gas-phase abstraction Ti(N(CH3)2)3Cp + H → Ti(CH3NCH2)(N(CH3)2)2Cp + H2 by ωB97X-D3(BJ) → ΔS of reaction at 1 bar and 298 K 23.1 J/(mol K), reaction zero-point energy change ΔE_ZPE -7.2 kJ/mol
vapor-phase conversion of GeH4 and OH into GeH3 and H2O by an abstraction mechanism by ωB97X-D3(BJ) → ΔS of reaction at 1 bar and 298 K 17.7 J/(mol K), reaction zero-point energy change ΔE_ZPE 8.1 kJ/mol
gas-phase ligand-exchange reaction WOCl4 + AlH(CH3)2 → WH(O)Cl3 + Al(CH3)2Cl by ωB97X-D3(BJ) → ΔS of reaction at 1 bar and 298 K 18.3 J/(mol K), reaction zero-point energy change ΔE_ZPE 5.6 kJ/mol
gas-phase ligand-exchange reaction SiHCl3 + BH3 → SiH2Cl2 + BH2Cl by ωB97X-D3(BJ) → ΔS of reaction at 1 bar and 298 K 18.9 J/(mol K), reaction zero-point energy change ΔE_ZPE 3.5 kJ/mol
gas-phase reaction Si(CH3)3(OCH3) + Si(NH2)(OSiH3)3 → Si(CH3)3(NHSi(OSiH3)3) + CH3OH, second reactant: a molecular model of an amino group on oxide; surface modeled: silicon oxynitride by ωB97X-D3(BJ) → ΔS of reaction at 1 bar and 298 K -33.6 J/(mol K), reaction zero-point energy change ΔE_ZPE 0.5 kJ/mol
gas-phase reaction Al(CH3)3 + Si(OOH)(OSiH3)3 → Al(OOSi(OSiH3)3)(CH3)2 + CH4, second reactant: a molecular model of a hydroperoxide; surface modeled: silica by ωB97X-D3(BJ) (remark: the new group bends back onto the metal, which a surface may not allow) → ΔS of reaction at 1 bar and 298 K -77.2 J/(mol K), reaction zero-point energy change ΔE_ZPE 3.2 kJ/mol
the gas-phase ligand exchange MoOCl4 + SiH2I2 → MoOCl3I + SiH2ClI by ωB97X-D3(BJ) → ΔS of reaction at 1 bar and 298 K 19.3 J/(mol K), reaction zero-point energy change ΔE_ZPE 0.2 kJ/mol
homogeneous gas-phase silylation step SiCl4 + Si2H6 → SiH3SiCl3 + SiH3Cl by ωB97X-D3(BJ) → ΔS of reaction at 1 bar and 298 K 18.6 J/(mol K), reaction zero-point energy change ΔE_ZPE 1.9 kJ/mol
gas-phase reaction of CpNi(η³-C3H5) with AlH3 to give CpNiH and AlH2(CH2CHCH2) by ωB97X-D3(BJ) → ΔS of reaction at 1 bar and 298 K 58.8 J/(mol K), reaction zero-point energy change ΔE_ZPE -1.7 kJ/mol
gas-phase reaction Hf(CH3)2Cp2 + B(OH)(OSiH3)2 → Hf(OB(OSiH3)2)(CH3)2Cp + CpH, second reactant: a molecular model of boron's hydroxyl; surface modeled: silica by ωB97X-D3(BJ) → ΔS of reaction at 1 bar and 298 K 21.7 J/(mol K), reaction zero-point energy change ΔE_ZPE -10.0 kJ/mol
the gas-phase oxygen transfer Ir(acac)(CO)2 + N2O → IrO(acac)(CO)2 + N2, acac: acetylacetonate by ωB97X-D3(BJ) → ΔS of reaction at 1 bar and 298 K 12.6 J/(mol K), reaction zero-point energy change ΔE_ZPE -10.0 kJ/mol
homogeneous gas-phase silylation step B(CH3)3 + Si2H6 → CH3B(CH3)SiH3 + SiH3CH3 by ωB97X-D3(BJ) → ΔS of reaction at 1 bar and 298 K 5.9 J/(mol K), reaction zero-point energy change ΔE_ZPE 0.4 kJ/mol
gas-phase addition reaction of MoO2Br2 with BH3 giving MoH(O)(BH2O)Br2 by ωB97X-D3(BJ) → ΔS of reaction at 1 bar and 298 K -129.7 J/(mol K), reaction zero-point energy change ΔE_ZPE 10.6 kJ/mol
gas-phase ligand-exchange reaction RhCl3 + BH3 → RhHCl2 + BH2Cl by ωB97X-D3(BJ) (remark: a ground state's spin is unsure) → ΔS of reaction at 1 bar and 298 K 30.8 J/(mol K), reaction zero-point energy change ΔE_ZPE 0.1 kJ/mol
protolytic elimination of HF from MoF6 + H2O2 to form Mo(OOH)F5 in the gas phase by ωB97X-D3(BJ) → ΔS of reaction at 1 bar and 298 K -9.5 J/(mol K), reaction zero-point energy change ΔE_ZPE -4.0 kJ/mol
gas-phase oxidative-addition pathway from Rh(CH2CHCH2)(CO) + HCl to RhH(CH2CHCH2)Cl(CO) by ωB97X-D3(BJ) → ΔS of reaction at 1 bar and 298 K -142.2 J/(mol K), reaction zero-point energy change ΔE_ZPE 9.3 kJ/mol
gas-phase ligand-exchange reaction MoO2Cl2 + SiH2I2 → MoO2ClI + SiH2ClI by ωB97X-D3(BJ) → ΔS of reaction at 1 bar and 298 K 11.8 J/(mol K), reaction zero-point energy change ΔE_ZPE 0.5 kJ/mol
ScBr3 + SiH3N(CH3)2 → Sc(N(CH3)2)Br2 + SiH3Br (ligand exchange, gas phase) by ωB97X-D3(BJ) → ΔS of reaction at 1 bar and 298 K -5.0 J/(mol K), reaction zero-point energy change ΔE_ZPE -1.8 kJ/mol
gas-phase ligand exchange CuCl + SiH3N(CH3)2 → Cu(N(CH3)2) + SiH3Cl by ωB97X-D3(BJ) → ΔS of reaction at 1 bar and 298 K 3.0 J/(mol K), reaction zero-point energy change ΔE_ZPE -3.7 kJ/mol
gas-phase reaction HfI4 + SiF(OH)(OSiH3)2 → Hf(OSiF(OSiH3)2)I3 + HI, second reactant: a molecular model of a silanol beside a fluoride; surface modeled: silica by ωB97X-D3(BJ) → ΔS of reaction at 1 bar and 298 K -47.9 J/(mol K), reaction zero-point energy change ΔE_ZPE -10.0 kJ/mol
gas-phase silylation Pt(CH3)3Cp + SiH4 → Pt(SiH3)(CH3)3 + CpH by ωB97X-D3(BJ) (remark: a species has a lower, rearranged form) → ΔS of reaction at 1 bar and 298 K 37.2 J/(mol K), reaction zero-point energy change ΔE_ZPE 3.4 kJ/mol
gas-phase protolysis Rh(Me-amd)(CO)2 + HCOOH → Rh(HCOO)(CO)2 + HMe-amd, HMe-amd: N,N'-dimethylacetamidine, Me-amd: N,N'-dimethylacetamidinate by ωB97X-D3(BJ) → ΔS of reaction at 1 bar and 298 K 2.3 J/(mol K), reaction zero-point energy change ΔE_ZPE 2.2 kJ/mol
gas-phase reaction Hf(CH3O)3Cp + Si(NH2)4 → Hf(NHSi(NH2)3)(CH3O)2Cp + CH3OH, second reactant: a molecular model of an amino group; surface modeled: silicon nitride by ωB97X-D3(BJ) (remark: the new group bends back onto the metal, which a surface may not allow) → ΔS of reaction at 1 bar and 298 K -44.5 J/(mol K), reaction zero-point energy change ΔE_ZPE 4.9 kJ/mol
the gas-phase reaction MoCl5 + B(OH)(OSiH3)2 → Mo(OB(OSiH3)2)Cl4 + HCl, second reactant: a molecular model of boron's hydroxyl; surface modeled: silica by ωB97X-D3(BJ) → ΔS of reaction at 1 bar and 298 K -37.2 J/(mol K), reaction zero-point energy change ΔE_ZPE -11.7 kJ/mol
gas-phase ligand-exchange reaction GeCl4 + AlH3 → GeHCl3 + AlH2Cl by ωB97X-D3(BJ) → ΔS of reaction at 1 bar and 298 K 27.2 J/(mol K), reaction zero-point energy change ΔE_ZPE 7.1 kJ/mol
gas-phase ligand-exchange reaction BCl3 + SiH3N(CH3)2 → BCl2N(CH3)2 + SiH3Cl by ωB97X-D3(BJ) → ΔS of reaction at 1 bar and 298 K -11.8 J/(mol K), reaction zero-point energy change ΔE_ZPE 4.5 kJ/mol
the gas-phase ligand exchange TiF4 + Zn(C2H5)2 → Ti(C2H5)F3 + Zn(C2H5)F by ωB97X-D3(BJ) → ΔS of reaction at 1 bar and 298 K 20.0 J/(mol K), reaction zero-point energy change ΔE_ZPE -1.6 kJ/mol
vapor-phase conversion of ReCl5 and SiH3 into ReCl4 and SiH3Cl by an abstraction mechanism by ωB97X-D3(BJ) → ΔS of reaction at 1 bar and 298 K 18.0 J/(mol K), reaction zero-point energy change ΔE_ZPE 7.8 kJ/mol
gas-phase addition reaction of WOCl4 with SiH4 giving W(SiH3)(OH)Cl4 by ωB97X-D3(BJ) (remark: a species has a lower, rearranged form) → ΔS of reaction at 1 bar and 298 K -141.9 J/(mol K), reaction zero-point energy change ΔE_ZPE 16.1 kJ/mol
vapor-phase conversion of SiH3CH3 and OH into SiH2CH3 and H2O by an abstraction mechanism by ωB97X-D3(BJ) → ΔS of reaction at 1 bar and 298 K 17.7 J/(mol K), reaction zero-point energy change ΔE_ZPE 7.9 kJ/mol
the gas-phase protolysis NbF5 + HI → NbF4I + HF by ωB97X-D3(BJ) → ΔS of reaction at 1 bar and 298 K 6.0 J/(mol K), reaction zero-point energy change ΔE_ZPE 6.1 kJ/mol
the gas-phase abstraction Hf(N(CH3)2)4 + H → Hf(CH3NCH2)(N(CH3)2)3 + H2 by ωB97X-D3(BJ) → ΔS of reaction at 1 bar and 298 K 32.6 J/(mol K), reaction zero-point energy change ΔE_ZPE -9.5 kJ/mol